am-HfO₂ with a surface F concentration of 6.7 at./nm², surface Hf atom (bonded to 5 O and F, and to F of the adsorbate; 3.2 Å below the adsorbate-free surface's top heavy atom; one of 2 alike) beside reacted XeF2 (split into Xe (with no bond to the surface) and 2 × F (on Hf)), coverage 0.84 per nm²
functional: r2SCAN ΔSCF on r2SCAN+rVV10 geometries
remark: its lab check passed, but had no case like this; one small patch, and a learned potential made the glass; the surface is metastable, as it has a lower form; its calibration, in a metal, may not carry over; other products may be lower; less sure for a transition metal in a compound
binding energy Eb of the hafnium 4f7/2 level with respect to the vacuum level of the surface without adsorbates (calibrated to one measured line): 22.31 eV